DFT results

At the HSE06 on r²SCAN geometries level, an O atom (bonded to 3 In at 1.97 to 2.20 Å) in amorphous In-Ga-Zn oxide (In:Ga:Zn = 10:1:1) (defect-free, quenched sample 5) (remark: such values missed their lab check; a learned potential made the glass) shows a ¹⁷O quadrupole coupling constant (C_Q) of 3.90 MHz. At the ωB97M-V/SMD//B3LYP-D4 with 12 explicit outer waters level, the dication [V(NH3)(OH)(H2O)4]²⁺ in water (spin-1 octahedral complex) shows a net intrinsic atomic orbital charge of the outer-sphere water molecules of 0.54 e. According to r2SCAN meta-GGA, an O atom (bonded to 2 In and 2 Zn; 2.92 Å from the defect) at an O vacancy holding two H (charge 0; as two H on metals; the missing O was bonded to 1 Ga and 2 Zn; nearest metals Ga at 1.9 Å, Zn at 1.9 Å, Zn at 2.1 Å, Zn at 3.1 Å and Ga at 3.3 Å) in amorphous 1:1:2 indium-gallium-zinc oxide (remark: such values missed their lab check; a learned potential made the glass) has a ¹⁷O quadrupole coupling constant (C_Q) of -3.24 MHz and an electric field gradient asymmetry parameter of 0.82. At the LAK on r²SCAN geometries level, an O atom (bonded to 1 Ga and 3 Zn; 3.52 Å from the defect) at an O vacancy (charge +2; the missing O was bonded to 4 Zn; nearest metals Zn at 1.6 Å, Zn at 1.9 Å, Zn at 2.2 Å, Zn at 2.5 Å and Zn at 3.1 Å) in amorphous Ga-Zn oxide (Ga:Zn = 1:5) (remark: such values missed their lab check; a learned potential made the glass; includes a lasting rearrangement of the glass) shows a ¹⁷O quadrupole coupling constant (C_Q) of -2.27 MHz. At the r2SCAN meta-GGA level, Ag at the Σ5 (001) twist grain boundary in fcc Ir (substituting for Ir 1.2 Å from the boundary plane, one solute atom per 0.74 nm²) (remark: this method missed its lab check) shows a segregation energy relative to a substitutional site in bulk Ir (negative = favorable segregation) of -0.38 eV. According to PBEsol on HSE06 geometries, the model's 18 Hf atoms bonded to six O in the amorphous HfO2 in a stack of HfO2/SiO2 on Si0.75Ge0.25(001) pseudomorphically strained to Si (remark: atoms' shifts narrowly missed their lab check; one small model of the interface; the alloy is an ordered stand-in; the frozen core made Hf's shifts 21% too large in test molecules) has a mean initial-state Hf 4f BE shift vs. the mean line inside the a-HfO2 of -0.04 eV, a min. initial-state Hf 4f CLS (vs. a-HfO2 interior average) of -0.41 eV and a max. initial-state Hf 4f BE shift (vs. mean BE inside the a-HfO2) of 0.23 eV. At the ωB97X-D3(BJ) level, the TS of the protolysis Ta(CH3)Cl2F2(g) + HF(g) → TaCl2F3(g) + CH4(g) (via the spin-singlet route) shows a length of the breaking Ta–C bond of 2.29 Å, a Mayer bond order (MBO) of the Ta–C bond being broken of 0.76, a length of the breaking H–F bond of 1.07 Å, a Mayer bond order (MBO) of the H–F bond being broken of 0.59, a r(Ta–F) for the bond being formed of 2.22 Å and a Mayer bond order of the forming Ta-F bond of 0.38. According to r²SCAN+rVV10, the band of the antisymmetric Hf-O stretch of O bonded to three Hf (mixed with the bend of OH bonded to two Hf; the highest in wavenumber of 3 such; one mode per cell) at the reacting site after the step O-H* + O-HfCl3* → (O)2HfCl2* + HCl (earlier: HfCl4 binds at O-H and loses Cl as HCl; one surface proton had also moved) on hydroxylated (001)-oriented monoclinic HfO2 surface with 7.6 × 10¹⁴ bridging OH/cm² (cell area 1.1 nm²) (remark: the product may have lower forms) has a bond length averaged over the stretching bonds of 1.984 Å, a longitudinal interatomic force constant (Cartesian IFC) of the bond of 15.1 eV/Å² and a portion of the band attributable to the stated motion of 56 %. At the RPBE//rev-vdW-DF2 level, HI* → H* + I* on mixed Al/Sc-terminated Al3Sc(111), I-precovered at 6.0 per nm² (surface cell area 1.16 nm²) (remark: not checked against measurements) shows a reaction energy with each species adsorbed separately of -0.51 eV. According to rev-vdW-DF2//r²SCAN+rVV10, the removal of one surface atom as Pd(g) on Pd(111) slab, initially bare, with O surface coverage of 11.4 atoms per square nanometre (0.79 nm² surface cell) (remark: not checked against measurements; a rebuilt layer, which a real surface needn't reach; an upper bound; its electronic state is in doubt; r2SCAN+rVV10's magnetism here may be an artefact) has an E_removal (easiest site found, any ligands from the surface) of 4.36 eV. At the PBEsol on HSE06 geometries level, Hg on Ti's site in rutile TiO2 (P42/mnm) (charge -1, spin 1/2, about Ci symmetry) (remark: this charge is never the stable one) shows a N↑ − N↓ summed over all Hg atoms of 0.22 electrons, a N↑ − N↓ summed over all O atoms of 0.76 electrons and a N↑ − N↓ summed over all Ti atoms of 0.02 electrons. At the HSE06 at r²SCAN's lattice level, the complex formed by a carbon dopant on an oxygen site and a magnesium dopant on a hafnium site in HfZrO4 (hafnium zirconate) (No. 7) (polar orthorhombic phase, Hf and Zr in alternate (001) planes, charge -2, at a 3-fold site of O, C1 symmetry, local vibrational mode: the only one, mainly a stretch of O-C) (remark: its lab check passed, but had no case like this) shows a harmonic wavenumber of 900 cm⁻¹. At the transition-state theory on RPBE//r²SCAN+rVV10 level, the reaction O-SiHCl2* + OH → O-SiCl2* + H2O (hydrogen abstraction by a radical; following O-H* + SiHCl3 → O-SiHCl2* + HCl; the grafted Si is bonded to one O of the surface) on α-cristobalite SiO2(101) surface with 4.9 single silanol groups/nm² (1.63 nm² supercell) (remark: not checked against measurements; a higher saddle may lie on the way; depends by tenths of an eV on whether the radical is hydrogen-bonded; depends on whether the radical takes a hydrogen bond; the saddle covers only a later part of the step) shows a log10 k_forward in s⁻¹ out of the initial state at 100 °C of -2.1, a log10 k_forward in s⁻¹ out of the initial state at 200 °C of 0.9, a log10 k_forward in s⁻¹ out of the initial state at 300 °C of 2.8 and a log10 k_forward in s⁻¹ out of the initial state at 400 °C of 4.1. At the HSE06-D3(BJ) on r²SCAN+rVV10 geometries level, one H atom on free-standing graphene with a six-atom hole (one ring) whose 6 rim atoms each carry one H (remark: barely checked against measurements) shows a binding energy at the most stable site (relative to the free atom, positive if bound) of 1.96 eV, a deepest-site energy referenced to half the gas-phase H2 energy, negative if favorable of 0.30 eV and a lowest-energy-site energy relative to adsorption on the pristine layer of -1.19 eV. According to LAK on r²SCAN geometries, bulk InN (P63mc) in which sulfur occupies 6.25% of the nitrogen positions (impurity density 2.0×10²¹ cm⁻³) (neutral dopants in a periodic supercell, undoped r2SCAN lattice parameters, without SOC) (remark: not checked against measurements) has a Fermi velocity relative to that of the undoped band, corrected for supercell zone folding of 0.99, an unfolded spectral weight at the Fermi level of 92 %, a relative S weight in the band's Fermi-surface states of 1.7 % and a host band weight on the substitution site before doping (at the Fermi surface) of 3.7 %. At the LC-ωPBE-D3(BJ)/SMD//B3LYP-D4 with no outer waters and a literature proton hydration energy level, the aqueous equilibrium [Ce(C2H7O7P2)(H2O)7]³⁺ ⇌ [Ce(C2H6O7P2)(H2O)7]²⁺ + H⁺ (ligand, in any protonation state: 1-hydroxyethane-1,1-diphosphonate) (remark: the same calculation in ωB97M-V/SMD missed its lab check; the method's mean absolute error on like measurements is 4.1 log units) shows an acid dissociation constant (pKa) at 25 °C of -6.6.